DFT results

With DFT-PBEsol, we obtain for AlW3Zr2 in R-3m a single-crystal elastic constant C33 of 313.4 GPa, a single-crystal elastic constant C44 of 64.75 GPa, a direction-averaged ωp of 4.761 eV, a Drude plasma frequency for light polarized in the basal plane of 5.042 eV, a c-axis Drude plasma frequency of 4.142 eV and a product of resistivity and electron mean free path, averaged over directions of 9.571 10⁻¹⁶ Ω m².
Calculations on orthorhombic perovskite yttrium scandate with DFT-PBEsol (remark: without LO-TO splitting) yield a top zone-centre optical mode of 658 cm^-1.
With DFT-r2SCAN, we obtain for GaO4ScZn in R3m (+1.5% biaxial strain in the (0001) plane) a unit-cell edge length a of 3.320 Å, a c of 25.16 Å, a mass per unit volume of 5.061 g/cm3, an average nearest-neighbor distance of 1.969 Å, a minimum distance from Zn to its nearest neighbors of 1.956 Å and a distance from zinc to the furthest atom in its first coordination sphere of 2.002 Å.
Calculations on AlCGa3O4 in Cc with SevenNet-0+D3(BJ) (machine-learned potential) yield a mean atomic volume of 14 Å³/atom.
Calculations on InNZr2 in P63/mmc (+2% biaxial strain in the (11-20) plane, other dimensions held) with DFT-r2SCAN (remark: without LO-TO splitting) yield a top zone-centre optical mode of 492 cm^-1.
Calculations on AsSc2Sn in R-3m with DFT (LDA) yield a formation energy of -1.0 eV/atom.
Calculations on Cd3Hg2S8Zn3 in P3m1 (-3% biaxial strain in the (0001) plane, other dimensions held) with Stillinger-Weber (force field) yield an E(ε) − E(0) of 24.16 meV per atom and an average in-plane normal stress (+ tensile, − compressive) of -5.760 GPa.
Calculations on LuN2V in P63/mmc with PBEsol+DMFT yield a largest long-lived d-shell local moment in the paramagnetic state of 0.000 μ_B and a largest instantaneous d-shell magnetic moment of 1.706 μ_B.
Calculations on CdMg4STe4 in Imm2 with DFT-r2SCAN yield a mean atomic volume of 32 Å³/atom.
With rSCAN, we obtain for CdMg3S3Te in R3m a mean atomic volume of 26 Å³/atom.
With DFT-r2SCAN, we obtain for MgMnAu3Sn in R3m (remark: not the ground state; doubtful: the cell and its end members may not have kept one structure) a mixing energy relative to MgMn4Sn and MgAu4Sn in the F-43m structure of -199.5 meV per atom.
Calculations on MgO2Zn in P4/mmm (-1% uniaxial strain along [110]) with DFT (LDA) yield an E(ε) − E(0) of 0.715 meV per atom and a uniaxial tensile stress (negative in compression) of -2.360 GPa.
With DFT-PBEsol, we obtain for CdIn2O6Sn in R-3 (remark: doubtful) a static dielectric constant κ of 12.
With SevenNet-0 (machine-learned potential), we obtain for Sc4Au6CuAg in I4mm a formation energy of -0.7 eV/atom.
With MACE-MPA-0 (machine-learned potential), we obtain for YZrN2 in R-3m (remark: without LO-TO splitting) a top zone-centre optical mode of 497 cm^-1.
Calculations on Cd3CoFe2Rh3Sc3 in Imm2 with DFT-PBEsol yield a mean separation ⟨d⟩ between cobalt and its 8 closest neighbors of 2.681 Å.
With DFT-PBEsol, we obtain for Nb2Se5 in C2/m (remark: doubtful) a mean atomic volume of 30 Å³/atom.
Calculations on BaGaGeZn2 in I4mm with DFT-PBEsol yield a formation energy of -0.4 eV/atom.
Calculations on Ag4O3S3 in P1 (+1% biaxial strain in the (100) plane) with DFT-r2SCAN yield a mean atomic volume of 17 Å³/atom.
Calculations on AsI6K2Tl in R3 with DFT-r2SCAN yield an electron effective mass of 0.36 m₀.
Calculations on ClLi2ORb in P4/mmm with MACE-MPA-0+D3(BJ) (machine-learned potential) yield a formation energy of -1.6 eV/atom.
With DFT-r2SCAN, we obtain for monoclinic scandium oxide (-0.75% uniaxial strain along [001]) an E(ε) − E(0) of 0.600 meV per atom and a uniaxial tensile stress (negative in compression) of -2.333 GPa.
With PET-OMat-S+D3(BJ) (machine-learned potential), we obtain for HfSn4S6Se4 in P3m1 (+1.5% biaxial strain in the (0001) plane, other dimensions held) an E(ε) − E(0) of 4.905 meV per atom and an average in-plane normal stress (+ tensile, − compressive) of 2.137 GPa.
With HISS, we obtain for As2BiCsZn4 in P4/mmm (-1% uniaxial strain along [001]) (remark: without LO-TO splitting) a top zone-centre optical mode of 224 cm^-1.